Computed values

| Formula | Space group | Theory | Remark | Total magnetic moment per atom [μ_B/atom] |
|---|---|---|---|---|
| tetragonal LuCr2Ga4 | I4/mmm, tetragonal | DFT (PBEsol) | the magnetic order is undecided | 0.05 |